Calculated properties

At the r2SCAN level, amorphous Se-Ge-Sb (31 at.% Ge and 13 at.% Sb, balance Se) (remark: a learned potential made the glass) shows an ε(0) of 18.0. According to r2SCAN, amorphous Al21.9Si18O42.7N17.4 (remark: a learned potential made the glass) has an ε(0) of 7.40. According to r2SCAN, amorphous Ge23Se50Te27 (remark: a learned potential made the glass) has an ε(0) of 11.9. According to r2SCAN, amorphous In-Si-Zn-Hf-O (cation ratio In:Si:Zn:Hf = 37:28:27:8) (remark: a learned potential made the glass) has an ε(0) of 11.5.